Calculated properties

Crystal & Space group & System & Method & Remark & Result \\
\hline
SnTi$_{3}$ (100) surface & Pm$\bar{3}$m, no. 221 & terminated by 2 Ti over TiSn & r2SCAN & - & work function 4.04 eV \\
EuPdP & P63/mmc & neutral P vacancy, P-rich & r2SCAN & - & formation energy 3.10 eV \\
BN & - & H migration by the interstitial mechanism, zinc-blende, charge +1 & CCSD(T) embedded in RPA+ & this method missed its lab check & migration barrier (in all three dimensions) 0.39 eV \\
AlAuS$_{2}$ & C2/c, no. 15 & - & r2SCAN+rVV10 & - & exfoliation energy 12.8 meV/Å²; exfoliation energy 63 meV/atom; layer ionisation energy 6.49 eV; layer electron affinity 3.17 eV \\
C6H12Ga4O18P6 & P-1 & (011) surface, ending in half a plane of O over O, P, H, GaHO, half a plane of O and C, from the bulk band edges & r2SCAN+rVV10 & - & ionization potential 10.53 eV \\
InGdO$_{3}$ & P6$_{3}$cm, no. 185 & neutral vacancy on the gadolinium sublattice (VGd), Wyckoff 2a, (x, y, z) = (0, 0, 0), Gd-rich chemical potentials & r2SCAN & - & formation energy 13.99 eV \\
ordered Sn$_{0.5}$Ge$_{0.5}$O$_{2}$ & I4$_{1}$md, no. 109 & interstitial germanium ($\mathrm{Ge_{i}}$), in the growth limit that most favours this defect & r2SCAN with HSE06 band edges & further charges may be stable & formation energy with Fermi level in mid gap 0.00 eV \\
In$_{3}$Co (100) surface & P4$_{2}$/mnm, no. 136 & terminated by 2 In over CoIn$_{2}$ and, on the other side, terminated by CoIn$_{2}$ over CoIn$_{2}$ & r2SCAN & - & mean surface energy 0.94 J/m²; mean tensile surface stress averaged over directions 1.9 N/m \\
ZrGe2O6 & C2/c & (110) surface, ending in O over O and Zr & r2SCAN & - & surface energy 0.89 J/m2 \\
SrSnF6 & Fm-3m & interstitial H, in the growth that favours it most & r2SCAN with HSE06 band edges & - & formation energy with Fermi level at valence band top (charge +1) -3.28 eV; formation energy with Fermi level at valence band top (charge 0) 2.87 eV; formation energy with Fermi level at valence band top (charge -1) 8.70 eV \\
β-TiAl$_{2}$O$_{5}$ & - & hydrogen interstitial defect ($\mathrm{H_{i}}$) & r2SCAN with HSE06 band edges & - & zero phonon line (hole capture at charge 0) 3.85 eV; relaxation energy (hole capture at charge 0) 0.69 eV; mean phonon energy (hole capture at charge 0) 94 meV; lower bound on the Huang Rhys factor (hole capture at charge 0) 7.3; classical barrier to nonradiative capture (hole capture at charge 0) 3.64 eV; emission peak if radiative (hole capture at charge 0) 3.16 eV \\
AgCu$_{7}$ & Fm$\bar{3}$m, no. 225 & copper interstitial migration, path: the easiest & r2SCAN on a learned potential's paths & - & migration barrier 0.11 eV \\
SnAg$_{3}$P$_{7}$ (001) surface & P2$_{1}$/m, no. 11 & terminated by 3 Ag over 3 P, from the bulk band edges & r2SCAN & - & ionization potential 4.65 eV \\
4H-SiC & P6$_{3}$mc, no. 186 & silicon–oxygen complex ($\mathrm{Si_{C}}$–$\mathrm{O_{i}}$) & HSE06 & - & binding energy (positive if they attract) (Si_C(+1) + O_i(+1) → Si_C–O_i(+2)) 2.71 eV; binding energy (positive if they attract) (Si_C(0) + O_i(0) → Si_C–O_i(0)) 0.64 eV; binding energy (positive if they attract) (Si_C(0) + O_i(-2) → Si_C–O_i(-2)) 0.09 eV \\
CdAs$_{2}$ (100) surface & I4$_{1}$22, no. 98 & terminated by As over 2 Cd and, on the other side, terminated by 2 As over As & r2SCAN+rVV10 & - & mean surface energy 0.68 J/m²; filled surface states above valence top 0.15 eV; empty surface states below conduction bottom 0.16 eV; mean tensile surface stress averaged over directions 0.7 N/m \\
RhY$_{2}$B$_{10}$ (010) surface & Pbam, no. 55 & terminated by 2 B over Y & r2SCAN & - & work function 3.89 eV \\
Hf$_{3}$Ge$_{2}$ (110) surface & P4/mbm, no. 127 & terminated by a half layer of Hf$_{2}$Ge$_{2}$ over Ge & r2SCAN & - & surface energy 2.10 J/m2 \\
FeMnLiF$_{6}$ & P321, no. 150 & lithium vacancy hopping, ion charge: 1, path: the easiest & r2SCAN+U on a learned potential's paths & - & migration barrier 0.50 eV \\
HgBeS2 & Pna21 & Cl on S's site, site 4a at 0.11 0.16 0.6 & r2SCAN with HSE06 band edges & further charges may be stable & transition level above valence band (+1/-1) 2.36 eV; transition level below conduction band (+1/-1) 0.22 eV \\
SrAlNbO5 & C2/c & (001) surface, ending in half a plane of SrAlO over O, from the bulk band edges & r2SCAN & - & ionization potential 6.45 eV \\
PtSeO$_{3}$ & C2/m, no. 12 & - & r2SCAN+rVV10 & - & layer thickness between outermost nuclei 4.50 Å; layer spacing in the crystal 6.17 Å; shortest contact between layers 3.05 Å \\
RbH2PO3 & P21/c & (011) surface, ending in H over H and O & r2SCAN & - & filled surface states above valence top 0.38 eV; tensile surface stress averaged over directions 0.0 N/m \\
C8H40N4O16P4 & P21/c & (001) surface, ending in H (out of HO) over H, C (out of CH2O), 2 H, H (out of HN), half a plane of C, N (out of HN), 2 H, H2O (out of CH2O), O, O (out of HO) and O, from the bulk band edges & r2SCAN+rVV10 & - & ionization potential 5.77 eV \\
TiSc$_{2}$CaO$_{6}$ & R3, no. 146 & lanthanum replacing calcium (LaCa) & r2SCAN with HSE06 band edges & further charges may be stable & zero phonon line (hole capture at charge 0) 4.18 eV; relaxation energy (hole capture at charge 0) 0.93 eV; mean phonon energy (hole capture at charge 0) 71 meV; lower bound on the Huang Rhys factor (hole capture at charge 0) 13.2; classical barrier to nonradiative capture (hole capture at charge 0) 2.83 eV; emission peak if radiative (hole capture at charge 0) 3.25 eV \\